Calculated properties

SeO<sub>2</sub> in Pmc2<sub>1</sub> was studied in HSE06+D3 (remark: doubtful: two programs disagree under rev-vdW-DF2), where its shortest distance from O to its first shell of neighbours equals 1.617 Å.